Calculations on MgHfH$_3$ [Cmcm] with PW91 yield a D(E) averaged from about 0.2 eV below to about 0.2 eV above E$_F$ of 0.240 states/eV per atom. With PBE, we obtain for RuZrTiN$_3$ [P3m1] a D(E) averaged from about 0.2 eV below to about 0.2 eV above E$_F$ of 0.386 states/eV per atom. Calculations on PtFe [R$\bar{3}$m] (shear strain of +3% between the [0001] and [1$\bar{1}$00] directions) with PBE yield a D(E) averaged from about 0.2 eV below to about 0.2 eV above E$_F$ of 0.817 states/eV per atom, an avg. Fermi velocity v$_F$ of 4.250 10⁵ m/s, a spin polarization ratio near the Fermi energy of -54.61 %, a max. atomic spin moment m$_s$ of 2.933 Bohr magnetons, an E$_{strain}$ of 2.658 meV per atom and a shear component of the stress tensor of 1.961 GPa. In experiments on unstrained PtFe (CuAuI type, P4/mmm), the ordered moment is 2.8 μB (for Fe, 300 K, atomically ordered). With RPBE, we obtain for TiNbSiGe [Pmm2] a D(E) averaged from about 0.2 eV below to about 0.2 eV above E$_F$ of 0.541 states/eV per atom. Calculations on TiWN2 [R-3m] (at 1.5 GPa) with PBE yield a D(E) averaged from about 0.2 eV below to about 0.2 eV above E$_F$ of 0.512 states/eV per atom and an avg. Fermi velocity v$_F$ of 6.146 10⁵ m/s. With LDA, we obtain for BiTaS2Se2 [P3m1] (at 1.5 GPa) a D(E) averaged from about 0.2 eV below to about 0.2 eV above E$_F$ of 0.665 states/eV per atom. Calculations on InB3N2P2 [Cm] with r²SCAN+D3(BJ) yield a D(E) averaged from about 0.2 eV below to about 0.2 eV above E$_F$ of 0.144 states/eV per atom. With PBE, we obtain for Fe$_4$N [P$\bar{4}$3m] a D(E) averaged from about 0.2 eV below to about 0.2 eV above E$_F$ of 1.177 states/eV per atom, a spin polarization ratio near the Fermi energy of -58.64 % and a max. atomic spin moment m$_s$ of 1.795 Bohr magnetons. Experimentally, Fe4N (Pm-3m) has an ordered moment of 3 μB (for Fe, corner site, approximate). Calculations on ordered Sn$_{0.4}$Ge$_{0.2}$Si$_{0.4}$ [R3m] with r2SCAN (remark: doubtful) yield a D(E) averaged from about 0.2 eV below to about 0.2 eV above E$_F$ of 0.020 states/eV per atom. With PBEsol, we obtain for ordered W$_{0.5}$Mo$_{0.5}$ [Cmme] (under 6 GPa pressure) a D(E) averaged from about 0.2 eV below to about 0.2 eV above E$_F$ of 0.547 states/eV per atom and an avg. Fermi velocity v$_F$ of 7.495 10⁵ m/s. With rev-vdW-DF2, we obtain for Ti$_2$Mo$_2$CN$_3$ [P3m1] (ε_[0001] = -0.5%, uniaxial) (remark: doubtful) a D(E) averaged from about 0.2 eV below to about 0.2 eV above E$_F$ of 0.639 states/eV per atom, a spin polarization ratio near the Fermi energy of -10.56 % and a max. atomic spin moment m$_s$ of 0.374 Bohr magnetons. With optB86b-vdW, we obtain for SnZrAs₂I₂ [#10] ((100) plane strained biaxially by +3%) a D(E) averaged from about 0.2 eV below to about 0.2 eV above E$_F$ of 0.618 states/eV per atom. Calculations on W$_2$Hf$_3$C$_5$ [I$\bar{4}$m2] with LDA (remark: doubtful: the average over energy may be far from the value at the Fermi level itself, and can even change the other way) yield a D(E) averaged from about 0.2 eV below to about 0.2 eV above E$_F$ of 0.340 states/eV per atom. With LDA, we obtain for V$_2$AlC MAX phase (ε_[0001] = +1%, uniaxial) a D(E) averaged from about 0.2 eV below to about 0.2 eV above E$_F$ of 0.546 states/eV per atom, an E$_{strain}$ of 1.074 meV per atom and a uniaxial normal stress (compression negative) of 2.910 GPa. With PBEsol, we obtain for YNi$_2$B$_2$C [I4/mmm] (under 9 GPa pressure) a D(E) averaged from about 0.2 eV below to about 0.2 eV above E$_F$ of 0.451 states/eV per atom. With LDA, we obtain for a sheet of NbSe$_2$ (+1% in-plane biaxial strain) a D(E) averaged from about 0.2 eV below to about 0.2 eV above E$_F$ of 0.902 states/eV per atom, an E$_{strain}$ of 2.515 meV per atom and an average in-plane stress σ$_{2D}$ (+ tensile, − compressive) of 1.236 N/m. Calculations on Sc4IrPtGa2 [R-3m] with AM05 yield a D(E) averaged from about 0.2 eV below to about 0.2 eV above E$_F$ of 0.491 states/eV per atom. With LDA, we obtain for Hf$_2$MoN$_3$ [P$\bar{3}$m1] a D(E) averaged from about 0.2 eV below to about 0.2 eV above E$_F$ of 0.441 states/eV per atom. Calculations on Sr$_2$TiNbO$_6$ [P4/mmm] ((001)-plane biaxial strain: +1.5%, cell clamped out of plane) with PBEsol yield a D(E) averaged from about 0.2 eV below to about 0.2 eV above E$_F$ of 0.200 states/eV per atom, an E$_{strain}$ of 7.210 meV per atom and a half-trace of the in-plane stress tensor (compression negative) of 6.359 GPa. Calculations on ordered HgS$_{0.5}$Te$_{0.5}$ [Pmmn] with PBEsol yield a D(E) averaged from about 0.2 eV below to about 0.2 eV above E$_F$ of 0.433 states/eV per atom. With PBE, we obtain for PdAuSn$_8$ [C222] ((001) in-plane biaxial strain of -1%) (remark: doubtful: the k-mesh, or the interpolation on it, may be too coarse) a D(E) averaged from about 0.2 eV below to about 0.2 eV above E$_F$ of 0.413 states/eV per atom. With rSCAN, we obtain for VNbSiN [R3m] (under 1.5 GPa pressure) a D(E) averaged from about 0.2 eV below to about 0.2 eV above E$_F$ of 0.909 states/eV per atom and an avg. Fermi velocity v$_F$ of 3.052 10⁵ m/s. With RPBE, we obtain for Ti$_3$Co$_2$NiSi$_3$ [Amm2] a D(E) averaged from about 0.2 eV below to about 0.2 eV above E$_F$ of 0.776 states/eV per atom. Calculations on Co$_2$ZnC [Fm$\bar{3}$m] with r²SCAN+rVV10 yield a D(E) averaged from about 0.2 eV below to about 0.2 eV above E$_F$ of 0.609 states/eV per atom and an avg. Fermi velocity v$_F$ of 1.716 10⁵ m/s. With LDA, we obtain for TaVSe2Te2 [P-6m2] (on the lattice of TaNbSe2Te2) a D(E) averaged from about 0.2 eV below to about 0.2 eV above E$_F$ of 0.984 states/eV per atom, a spin polarization ratio near the Fermi energy of -24.86 % and a max. atomic spin moment m$_s$ of 0.777 Bohr magnetons. Calculations on TaRu$_3$ [Pm$\bar{3}$m] (ε_[110] = +0.5%, uniaxial) with PBEsol yield a D(E) averaged from about 0.2 eV below to about 0.2 eV above E$_F$ of 1.100 states/eV per atom and an avg. Fermi velocity v$_F$ of 4.873 10⁵ m/s. With PBE, we obtain for KFeSSe [Cc] (+3.6% biaxial strain in the (001) plane, other dimensions held) (remark: not the ground state) a D(E) averaged from about 0.2 eV below to about 0.2 eV above E$_F$ of 0.522 states/eV per atom, a spin polarization ratio near the Fermi energy of 50.21 %, a max. atomic spin moment m$_s$ of 2.251 Bohr magnetons, an E$_{strain}$ of 6.196 meV per atom and a half-trace of the in-plane stress tensor (compression negative) of 0.978 GPa. With r2SCAN, we obtain for Mn$_3$RhN [Pm$\bar{3}$m] (under 3 GPa pressure) a D(E) averaged from about 0.2 eV below to about 0.2 eV above E$_F$ of 1.264 states/eV per atom. With PBE, we obtain for PdCo$_2$PtGe$_2$ [P$\bar{6}$m2] a D(E) averaged from about 0.2 eV below to about 0.2 eV above E$_F$ of 0.723 states/eV per atom, a spin polarization ratio near the Fermi energy of -42.41 % and a max. atomic spin moment m$_s$ of 1.317 Bohr magnetons. With LDA, we obtain for AgZn [R$\bar{3}$m] a D(E) averaged from about 0.2 eV below to about 0.2 eV above E$_F$ of 0.274 states/eV per atom. With r2SCAN, we obtain for CaIn$_2$ [P6$_3$/mmc] ((0001) in-plane biaxial strain of -2.4%) a D(E) averaged from about 0.2 eV below to about 0.2 eV above E$_F$ of 0.113 states/eV per atom and a half-trace of the in-plane stress tensor (compression negative) of -3.441 GPa. With LDA, we obtain for Pd$_2$Cu$_2$InSnBi$_2$ [P3m1] (shear strain of +1.12% between the [1$\bar{1}$00] and [0001] directions) a D(E) averaged from about 0.2 eV below to about 0.2 eV above E$_F$ of 0.347 states/eV per atom, an E$_{strain}$ of 0.424 meV per atom and a shear component of the stress tensor of 0.606 GPa.